Simulation summary

HISS+SOC gives ZrRu3B (zirconium ruthenium boride) (Pm-3m) an average volume per atom of 13.5 Å³ per atom. DFT-HSE06 gives gallium tantalate (C2/m) an average volume per atom of 12.4 Å³ per atom.